First-principles data

- monoclinic AgCo₄Ir₃ in No. 10, point defect Mn_Co (site 1 of 3), site fraction 1/16: MACE-MPA-0 (machine-learned potential) energy of substitution -0.55 eV